Task: estimate the HSE06 result for cubic Ru₂Si (Fm3̄m) (4 GPa).
Answer: volume 14 Å³/atom

Q: What does r2SCAN give for monoclinic magnesium molybdate (C2/c)?
A: The hole mass (harmonic mean over directions) is 2.792 m_e.